Calculated properties

According to GGA-PBEsol, orthorhombic Mo2IrCu in Pmm2 (at 2 GPa) has an electronic density of states at the Fermi level N(E_F) of 0.689 states/eV per atom and a mean Fermi speed of 3.999 10⁵ m/s.